According to HSE, a Si dangling bond (backed by three Si) with added F near the interface of HfO2/SiO2 on Si(001) (model 2) (0.8 Å beneath the top (001) surface of Si in contact with SiO₂, interface 1) (remark: one site in one model) has a total spin magnetisation in charge state 0 of 0.00 μB, a nearest-neighbor distance of the F atom, to Si, charge state 0 of 1.612 Å and an IAO atomic charge of F for the defect in charge state 0 of -0.54 e.